First-principles data

Formula, Space group, Theory, Remark, Energy of mixing from VRu and CrRu in the Pm-3m structure [meV/atom]
V3CrRu4 intermetallic, Im-3m, r²SCAN, doubtful: the cell and its end members may not have kept one structure, -68.63